| Compound | System | Theory | Remark | Isotropic ⁴⁷Ti hyperfine coupling a [MHz] | Axial ⁴⁷Ti hyperfine coupling b (A∥ = a + 2b) [MHz] |
|---|---|---|---|---|---|
| anatase (titania) | Cu incorporated on the Ti sublattice, charge 0, spin 3/2, about C2v symmetry, nucleus: Ti with 6 O at 1.81 to 2.10 Å, 3.15 Å from the atom with the most spin, mean of 2 alike | r2SCAN on HSE06 geometries | hardly checked against measurements for such a metal; a lower, rearranged state exists; in a test radical the isotropic part was over 25% off the all-electron value | 2.14 | -0.16 |